- cubic diamond (C), Al$_{\mathrm{C}}$, defect charge of -1: GGA-PBEsol d_Al–C (4 nearest C) 1.77 Å, Al–C bond-stretching force constant (4 nearest C neighbours) 27.3 eV/Å²
- zinc-blende SiC, Al$_{\mathrm{Si}}$, defect charge of -1: HSE d_Al–C (4 nearest C) 1.97 Å, Al–C bond-stretching force constant (4 nearest C neighbours) 9.0 eV/Å²